Simulation summary

Within HSE06, LiGe3SbTe5 (R3m) is found to have a computed band gap of 1.02 eV. Within r²SCAN, Ca2AuZnGe2 (Pmc2_1, no. 26) is found to have a magnetic moment of 0.00 μB per atom. Within r2SCAN+rVV10, BeCN2 (R3m, no. 160) (remark: without LO-TO splitting) is found to have a highest zone-center phonon of 2325 cm⁻¹. Within r2SCAN+U, MnFeO4 (Pmn2_1, no. 31) is found to have a volume of 10.3 Å³ per atom. PbCdF6 (R-3) was studied in r²SCAN, where its density equals 5.76 g/cm³, its energy above competing phases equals -21 meV/atom and its cohesive energy equals 3.39 eV/atom. Within r2SCAN+U fit to orders, Monte Carlo, cubic potassium cobalt fluoride (transition: Néel) is found to have a Néel temperature by the fit to orders of 137 K. Experiment gives it a Néel temperature of 114 K (cubic perovskite). costibite cobalt antimony sulfide (Pmn2_1, no. 31) was studied in PBE, where its bulk modulus equals 113 GPa. Cs3PdIn2As3 (P-62m, no. 189) was studied in r2SCAN+rVV10, where its volume equals 33.5 Å³ per atom. LiBaTaSe4 (I-4, no. 82) was studied in PBE, where its formation energy equals -1.23 eV per atom. YCo3 (Cmcm, no. 63) was studied in r²SCAN, where its formation energy equals 0.06 eV per atom. LiNiVF7 (P-1, no. 2) was studied in r2SCAN+U, where its largest atomic moment equals 1.73 μB, its magnetisation equals 0.00 T and its lead of parallel spins over the best other order equals -7 meV per magnetic atom. Within HSE06, SiHBr3 (P2_12_12_1, no. 19) is found to have a computed band gap of 5.72 eV.